Computed values

| compound | symmetry | theory | formation energy from the elements [eV per atom] |
|---|---|---|---|
| SrBi₂ | P2₁/m | r2SCAN+rVV10 | -0.72 |
| Ti₄C₃O | R-3m | r²SCAN | -1.47 |
| Mg₂ZnS₃ | Cc | r2SCAN+rVV10 | -1.41 |
| LiCaP | Pnma | r²SCAN | -1.20 |